DFT results

oxidation of the Al–As bond in the AlAs cluster model AlCl2(H2O)-AsH2 by H2O2 in aqueous solution, 3 further explicit waters, etchant at 1 mol/L, multistep oxidation; ωB97M-V/SMD//B3LYP-D4 (remark: this method missed its lab check; probably too high, as this functional overestimates saddles with a long O-O bond; includes the metal's uptake of water; the metal may hold too few waters); Gibbs energy of the fourth transition state relative to the separated reactants (As-O forms, Al-As breaks and O-O breaks, 25 °C): 32.9 kJ/mol
attack of NH2OH through O that cleaves the Si-N bond of Si(NH2)2(OH)-NHSiH3 (cluster model of Si3N4) in water, 3 further explicit waters, etchant at 1 mol/L, associative path; ωB97M-V/C-PCM//B3LYP-D4 (remark: this method missed its lab check; no saddle was found, so a constrained structure stands in for it); free-energy change at 25 °C on going from the separated reactants to the fourth transition state (in which Si–N breaks and H is transferred): 63.4 kJ mol⁻¹
cleavage by OH⁻ with N(CH3)4⁺ of the Si–O bond of Si(NH2)(OH)2–OSiH3, a silicon oxynitride cluster, in aqueous medium, 3 further explicit waters, etchant at 1 mol/L, its parts already together, associative path; ωB97M-V/C-PCM//B3LYP-D4 (remark: this method missed its lab check); G(TS4) − G(separated reactants) for Si-O cleavage at 25 °C: 27.7 kJ mol⁻¹; relative free energy of the product complex (PC) at 25 °C, with the sum of the isolated reactants set to zero: -25.8 kJ mol⁻¹
the aqueous cleavage of the V-O bond of VO(OH)2-OVO(OH)2 (a cluster model of V2O5) by H2O2 (keeping its O-O bond), 3 further explicit waters, etchant at 1 mol/L, a path on which the metal first binds the new group; PBE0-D3(BJ)/SMD//B3LYP-D4 (remark: this method missed its lab check; includes the metal's uptake of water; the metal may hold too few waters; forms with a further bridge, which can be much lower, were left out); G(TS4) − G(separated reactants) for V-O cleavage at 25 °C: 35.7 kJ mol⁻¹; relative free energy of the product complex (PC) at 25 °C, with the sum of the isolated reactants set to zero: 28.9 kJ mol⁻¹
reaction of H3PO4 with Hf(OH)3–OHf(OH)3 (model compound for HfO2) that cleaves the Hf–O linkage in aqueous solution, 1 further explicit water, etchant at 1 mol/L, a path on which the metal first binds the new group; PBE0-D3(BJ)/SMD//B3LYP-D4 (remark: this method missed its lab check; includes the metal's uptake of water; the metal may hold too few waters; forms with a further bridge, which can be much lower, were left out); G(TS4) − G(separated reactants) for Hf-O cleavage at 25 °C: -62.1 kJ mol⁻¹; relative free energy of the product complex (PC) at 25 °C, with the sum of the isolated reactants set to zero: -71.2 kJ mol⁻¹